{"compound": "monoclinic ZrO2", "space_group": "P21/c", "system": "Al on Zr's site next to interstitial H, in its lowest form at each charge", "method": "HSE", "remark": "not checked against measurements", "minimum principal component of the elastic dipole tensor for q = 0 (positive = expansive) [eV]": -11.3, "second-largest principal component of the elastic dipole tensor for charge state 0 (positive if the defect expands the lattice) [eV]": -4.1, "largest principal value of the elastic dipole tensor in charge state 0 (positive for lattice expansion) [eV]": 1.7}
{"compound": "1T-CS2Ta2", "system": "r2SCAN-optimized geometry", "method": "HSE06 + Boltzmann transport with a constant mean free path", "remark": "the same calculation in r2SCAN missed its lab check; without dispersion, so weakly bound layers or chains may lie too far apart; the mean Hall coefficient's sign depends on the scattering that is assumed; so anisotropic that a polycrystal's value can lie far from the mean; numerically unsure, as it hardly conducts in one direction", "low-field ordinary Hall constant at 295 K for a field applied along the a direction (positive if hole-like) [×10⁻¹⁰ m³/C]": -4.07, "normal Hall coefficient at 295 K in a weak magnetic field parallel to c (negative for n-type conduction) [×10⁻¹⁰ m³/C]": -2.29, "orientation-averaged normal Hall coefficient at 295 K (low field, negative for n-type conduction) [×10⁻¹⁰ m³/C]": -3.48}
{"compound": "rock-salt NZr", "space_group": "Fm-3m, no. 225", "system": "r2SCAN-optimized geometry", "method": "HSE06 + Boltzmann transport with a constant relaxation time", "remark": "the same calculation in r2SCAN missed its lab check on Hall coefficients for a constant mean free path", "ordinary RH at 295 K (low-field limit, negative if electron-like) [×10⁻¹⁰ m³/C]": -1.27}
{"compound": "B1 MgO", "system": "magnesium-site manganese, uncharged, 5 unpaired e⁻", "method": "PBEsol (partly with r2SCAN force constants) + T-matrix and Boltzmann transport", "remark": "the same calculation in r2SCAN missed its lab check; leaves out scattering by the defect's spin or reorientation", "κL at room temperature with 1 × 10¹⁷ defects/cm³ [W/m·K]": 54.2, "κL at room temperature with 1 × 10¹⁸ defects/cm³ [W/m·K]": 54.1, "lattice thermal conductivity at room temperature for a defect concentration of 1 × 10¹⁹ cm⁻³ [W/m·K]": 52.9, "phonon thermal conductivity at room temperature and a defect density of 1 × 10²⁰ cm⁻³ [W/m·K]": 46.2, "lattice thermal conductivity at room temperature for a defect concentration of 1 × 10²¹ cm⁻³ [W/m·K]": 28.7}
{"compound": "amorphous SiO2 with 4.1 OH per nm²", "system": "reaction [C4H9O3P]H* + RuCp2 → [C4H9O3P]Ru(C5H5)* + CpH (RuCp2 = bis(cyclopentadienyl)ruthenium) at a full inhibitor layer of butylphosphonic acid (bound by BuPO3H2 + OH* → PC4H10O3* + H2O; 3.4 per nm²), less one molecule per cell,, 1.45 nm² cell, gas at 10 Pa", "method": "transition-state theory on r2SCAN+rVV10", "remark": "not checked against measurements; one patch of a glass that a learned potential made; the slab has a lower form; with estimated vibrations", "activation energy for reaction out of the adsorbed state from the Arrhenius equation at 250 °C [eV]": 2.06, "log10 of the first-order pre-exponential factor for reaction of the adsorbed species in s⁻¹ at 250 °C": 11.6, "log k (base 10, k in s⁻¹) for the surface reaction from the adsorbed state at 250 °C": -8.3, "decadic logarithm of the reverse reaction rate constant, k in s⁻¹, at 250 °C": 1.4, "Ea for desorption of the gaseous product (Arrhenius, 250 °C) [eV]": 1.60, "log10(A_des / s⁻¹) for the gaseous product at 250 °C": 18.0}
{"compound": "wurtzite AlN with Ge on 12.5% of the cation sites and compensating vacancies on 4.17% of the cation sites", "system": "stress-free, one quasi-random Al40Ge6N48 cell, single domain", "method": "HSE", "remark": "not checked against measurements", "stress-form piezoelectric constant (e33) [C m⁻²]": 1.48, "stress-form piezoelectric constant (e31) [C m⁻²]": -0.55, "stress-form piezoelectric constant (e15) [C m⁻²]": -0.33, "e31,eff of a substrate-clamped thin film [C m⁻²]": -0.97}
{"compound": "gaseous Rh(EtCp)2", "system": "name: bis(ethylcyclopentadienyl)rhodium", "method": "PBE0-D3(BJ)//ωB97X-D3(BJ)", "remark": "not checked against measurements", "vertical ionization potential [eV]": 4.72, "IP_ad [eV]": 4.48}
{"compound": "amorphous multicomponent oxide with In, Ga and Zn cations in a mole ratio of 1:3:2", "system": "O atom (bonded to 1 In, 1 Ga and 1 Zn; 3.25 Å from the defect) at interstitial H (charge +1; as a hydroxyl; nearest metals Ga at 2.5 Å, Zn at 2.6 Å, Zn at 2.6 Å, Zn at 2.7 Å and Zn at 2.7 Å)", "method": "HSE06 on r2SCAN geometries", "remark": "such values missed their lab check; a learned potential made the glass", "C_Q(¹⁷O) [MHz]": 5.63}
{"compound": "CH2C surface species on a CoSi2(111) slab with silicon termination", "method": "r2SCAN+rVV10//rev-vdW-DF2", "remark": "the same calculation in rev-vdW-DF2 missed its lab check", "E_form using CH4 gas and H2 gas as references [eV]": 3.03}
{"compound": "adsorbate-free Ir(111)", "system": "reaction SiMe3* → SiMe2* + Me* (further dissociation; following SiMe3(NMe2) → SiMe3* + NMe2*; the grafted Si is bonded to one Ir of the surface), cell cross-section 1.02 nm² parallel to the surface", "method": "transition-state theory on r2SCAN+rVV10", "remark": "not checked against measurements", "log10 of the rate constant in s⁻¹ from the start of the path at 100 °C": 7.7, "log10 of the rate constant in s⁻¹ from the start of the path at 200 °C": 8.6, "log10 of the rate constant in s⁻¹ from the start of the path at 300 °C": 9.2, "log10 of the rate constant in s⁻¹ from the start of the path at 400 °C": 9.7}
{"compound": "B2H6 adsorbed on clean Ge(100)-(2×2), primitive cell, buckled dimers", "system": "coverage 0.78 per nm², reacted: 1 of its B on 1 Ge, 1 of its H on 1 Ge, rearranged, and in the adsorbate 1 B-H bond opened", "method": "rev-vdW-DF2//r2SCAN+rVV10", "remark": "the same calculation in r2SCAN+rVV10 missed its lab check; other products may be lower", "ΔE_ads, reactive, from the gas phase (exothermic < 0) [eV]": -0.42}
{"compound": "NH3* + O* → NH2* + OH* on Al3Sc(111) (Al/Sc termination)", "method": "RPBE//rev-vdW-DF2", "E_act vs. separately adsorbed reactants [eV]": 1.37}
{"compound": "product complex for the gas-phase abstraction reaction NbBr5 + SiCl3 → NbBr4 + SiBrCl3", "system": "doublet state", "method": "PW6B95-D3(BJ)//ωB97X-D3(BJ)", "remark": "not checked against measurements", "enthalpy relative to the separated reactants at 298 K [kJ/mol]": -160.4}
{"compound": "amorphous Al2O3 with 7.2 OH per nm²", "system": "Al atom (in C6H19AlN3; bonded to 3 N, and to O of the surface) of reacted Al(NMe2)3 (turned into C6H19AlN3 (with H from the slab, on Al and O)), coverage 0.90 per nm²", "method": "PBEsol ΔSCF on r2SCAN+rVV10 geometries", "remark": "its lab check passed, but had no case like this; one small patch, and a learned potential made the glass; the surface is metastable, as it has a lower form; other products may be lower", "Al 2p3/2 binding energy shift relative to the substrate peak [eV]": 0.12}
{"compound": "otherwise hydrogen-covered 4H-SiC(11-20)", "system": "reaction H2O(g) → OH* + H* (dissociative adsorption; OH goes to the Si atom and H to the C atom) at two bonded surface atoms (bare Si and bare C), cell cross-section 1.07 nm² parallel to the surface", "method": "HSE06-D3(BJ)//r2SCAN+rVV10", "remark": "not checked against measurements", "ΔE_ads before reaction (negative if bound) [eV]": -1.07, "energy change on going from the separated reactants to the product [eV]": -3.96}
{"compound": "zinc-blende GeSi", "system": "silicon-site calcium, Δμi = 0 for all elements, relative to the elemental phases", "method": "rev-vdW-DF2 with HSE06 band edges", "remark": "not converged with the cell's size; not checked against measurements", "ΔHf (EF = E_VBM + Eg/2) [eV]": 1.73, "preferred defect charge q with the electron chemical potential at mid-gap [e]": -1}
{"compound": "RuAl", "space_group": "Pm-3m", "system": "Ir on Al's site", "method": "GGA-PBEsol", "remark": "it's magnetic in only some functionals", "local magnetic moment of the Ir defect atom, positive when parallel to the cell's total moment [μB]": 0.00}
{"compound": "amorphous HfO2/amorphous InGa3Zn2O8 heterostructure", "system": "O atom (bonded to 1 Zn at 2.06 Å and 3 Hf at 2.15 to 2.20 Å; 4.7 Å from the defect's centre; 2.6 Å into the amorphous HfO2 from the interface) at an O vacancy (charge +2; 5.8 Å into the amorphous HfO2 from the interface) in a stack", "method": "r2SCAN ΔSCF on HSE06 geometries", "remark": "atoms' shifts narrowly missed their lab check; one small model of the interface; includes this model's interface dipole", "O 1s BE shift (reference: mean peak position inside the amorphous InGa3Zn2O8, defect absent) [eV]": 0.15}
{"compound": "the gas-phase dissociation SiH2Br2⁻ → SiHBr2⁻ + H", "method": "ωB97M-V//ωB97X-D3(BJ)", "remark": "not checked against measurements", "D(0 K) [eV]": 1.84}
{"compound": "gas-phase reaction AlH2(NEtMe) → AlH2(NHMe) + C2H4", "method": "PBE0-D3(BJ)", "remark": "not checked against measurements", "ΔH‡ (298 K), one step [kJ/mol]": 305.3, "ΔS‡ (298 K, 1 bar), one step [J/(mol K)]": 6}
{"compound": "As2CaNi2", "space_group": "I4/mmm, no. 139", "system": "r2SCAN-optimized geometry", "method": "PBEsol + Boltzmann transport with a constant mean free path", "remark": "the same calculation in r2SCAN missed its lab check", "Hall carrier density at 295 K from the absolute value of the average Hall coefficient [×10²² cm⁻³]": 5.64, "295 K Hall mobility per nm of MFP [cm² V⁻¹ s⁻¹]": 0.911}
{"compound": "CoSi", "space_group": "P213, no. 198", "system": "C at a vacancy trap on the Co sublattice, C coordinated by 2 Co and 4 Si", "method": "r²SCAN", "minimum C-Co distance [angstrom]": 1.89, "minimum C-Si distance [angstrom]": 1.92, "distance from C to the nearest ideal Co lattice site (vacant) [angstrom]": 1.08}
{"compound": "outward diffusion of C at the Si-terminated Mo3Si(110) surface", "system": "1.5 C atoms/nm², from its most stable site up to 2.15 Å deep to that on the surface", "method": "RPBE on rescaled rev-vdW-DF2 geometries", "remark": "not checked against measurements", "overall classical barrier height (ZPE excluded) [eV]": 0.55}
{"compound": "isolated neutral Si–S atom pair", "system": "CM-frame energies, classical scattering off the repulsive wall of the lowest electronic state found", "method": "scalar-relativistic PBE0", "remark": "not checked against measurements", "elastic momentum-transfer cross section Qm at 100 eV [Å²]": 2.99, "elastic momentum-transfer cross section Qm at 300 eV [Å²]": 1.59, "elastic momentum-transfer cross section Qm at 1000 eV [Å²]": 0.724, "elastic momentum-transfer cross section Qm at 3000 eV [Å²]": 0.296}
{"compound": "molecule of C3H6O3 in an aqueous environment", "system": "singlet, protonated at alcohol O and carboxyl O; ligand, in any protonation state: L-lactate", "method": "ωB97M-V/SMD//B3LYP-D4 with no outer waters", "energy of the highest occupied molecular orbital [eV]": -10.341, "LUMO energy (may be a diffuse state) [eV]": 0.957, "solvation energy from a continuum solvent model [kJ/mol]": -52.0, "molecular dipole moment [D]": 5.71}
{"compound": "rutile TiO2 with 2 Al for Ti and 1 O vacancy in 16 formula units", "system": "lowest arrangement found, (101) film strained 50% of the way to the lattice of IrO2, space group Cm", "method": "DD-PBE0 on r2SCAN+rVV10 geometries", "remark": "not checked against measurements; the rutile cell can't hold a distortion that may lower it; functionals give different space groups; for one orientation of the dopants", "calculated Eg [eV]": 3.32}
{"compound": "polar orthorhombic (Pca21) ZrO2 with Al on 6.25% of the cation sites and compensating vacancies on 1.56% of the O sites", "system": "(001) epitaxial film, biaxial strain of +1%, alloy modelled by one Zr30Al2O63 SQS, spatially uniform switching by oxygen transit through the metal planes, via Pbcm", "method": "DFT-LDA", "remark": "not checked against measurements", "energy barrier for polarization reversal [meV per formula unit]": 131.0, "end-point energy difference of the switching path (final minus initial) at fixed dopant arrangement [meV per formula unit]": 13.9, "half the switched polarization along c [μC/cm2]": 72.4}
{"compound": "N2 adsorbed on Mo(110) precovered with 10.7 F per nm²", "system": "1.12 nm² cell", "method": "RPBE//rev-vdW-DF2", "remark": "the same calculation in rev-vdW-DF2 missed its lab check on clean surfaces; the layer rearranges into a higher form than its reference, and a lower one may exist; the layer has a lower arrangement that the search missed", "adsorption energy ΔE_ads (exothermic negative) [eV]": -0.22, "adsorption energy penalty vs. the clean surface (positive = weaker binding) [eV]": 0.55}
{"compound": "Si", "space_group": "Fd-3m, no. 227", "system": "(111) cleavage with Sn replacing Si atoms at the fracture plane, 1.95 Sn atoms/nm² (1 per 4 primitive surface cells), charge-neutral supercell, cleaved between atomic layers 2.36 Å apart", "method": "r²SCAN", "largest magnetic moment on any atom after rigid separation by 1.4 Å [μB]": 0.10, "largest magnetic moment on any atom after rigid separation by 2.2 Å [μB]": 0.30, "maximum local magnetic moment at large rigid separation [μB]": 0.33}
{"compound": "gas-phase ion-pair formation e⁻ + Pd(allyl)F → Pd(allyl)⁺ + F⁻ + e⁻", "method": "ωB97M-V//ωB97X-D3(BJ)", "remark": "not checked against measurements", "thermodynamic threshold energy at 0 K [eV]": 7.31}
{"compound": "gas-phase dissociation c-C5F8⁻ → C5F7⁻ (SMILES F[C]1C(F)=C(F)C(F)(F)C1(F)F) + F", "system": "parent molecule: octafluorocyclopentene", "method": "ωB97M-V//ωB97X-D3(BJ)", "remark": "not checked against measurements", "D(0 K) [eV]": 3.08}
{"compound": "hydrogenated amorphous silicon carbonitride (SiCN:H) with 21% H (modelled as Si46N32C26H28)", "system": "reaction Si-H + H2O → Si-OH + H2 of one molecule with one Si-H bond, at one 1.49 Å bond picked for a low transition state, with the attacked Si bonded to 1 H, 1 N and 2 C, and the leaving H to 1 Si", "method": "r2SCAN on r2SCAN+rVV10 geometries", "remark": "barely checked against measurements; the glass is a bond-switching model; other bonds change too; this glass's gap and easiest reactions may be those of defects; probably about 0.2 eV too low, to judge by coupled cluster on molecules", "ΔE‡ (relative to the separated gas molecule and glass) [eV]": 1.12, "transition-state energy above the molecule's lowest state beside the bond [eV]": 1.76}